Computed values

Formula & Functional & Remark & ΔrH(298 K) [eV] \\
\hline
Mo deposition reaction MoOCl4(g) + 4/3 NH3(g) → Mo(s) + 2/3 N2(g) + 1/2 O2(g) + 4 HCl(g) & ωB97M-V with measured sublimation enthalpies & this method missed its lab check & 1.98 \\